Computed values

We ran r2SCAN on HfRu4Zn2Ge in P4/mmm and found that its density of states at the Fermi level is 0.73 per eV per atom.

We ran r2SCAN on Ba2Pd4CuGa3 in P-4m2 and found that its density of states at the Fermi level is 0.49 per eV per atom.

We ran r2SCAN on V4CoRh4 in I4/mmm and found that its density of states at the Fermi level is 0.89 per eV per atom.

When ZrTa2Ga2 in P4/mbm is calculated with r2SCAN, the density of states at the Fermi level is 0.54 per eV per atom.

When V3Cr in R-3m is calculated with r2SCAN, the density of states at the Fermi level is 0.81 per eV per atom.

When PtSbS in P213 is calculated with r2SCAN, the density of states at the Fermi level is 0.42 per eV per atom.

When RhPt in R-3m is calculated with r2SCAN, the density of states at the Fermi level is 1.64 per eV per atom.

When Y4InN3 in P63/mmc is calculated with r2SCAN, the density of states at the Fermi level is 0.23 per eV per atom.